compound; space group; case; method; density of states within about 0.4 eV of the Fermi level [states/eV per atom]
Na₂BaNBr; P4/mmm, #123; Cd incorporated on the Na sublattice (Cd(Na)), 12.5% Cd doping; RPBE; 0.154